First-principles data

B2 RhAl (Pm-3m) was studied in DFT (PBE), where its density of states within about 0.2 eV of the Fermi energy equals 0.279 states/eV per atom.

Ta3Ti2V2C7 (R-3m, no. 166) (-0.75% biaxial strain in the (11-20) plane) was studied in DFT (PBEsol), where its density of states within about 0.4 eV of the Fermi energy equals 0.351 states/eV per atom, its ΔE vs. the undeformed cell equals 2.354 meV atom⁻¹ and its mean in-plane normal stress in the tension-positive convention equals -5.066 GPa.

Within DFT (PBEsol), MgZnO2 (R-3m, no. 166) (+1.2% biaxial strain in the (0001) plane) is found to have an atomic volume of 9.7 Å³/atom.

Within DFT-LDA, CoNiGe2Si2 (R-3m, no. 166) (+3.38% shear strain between [1-100] and [0001]) is found to have a calculated band gap of 0.00 eV.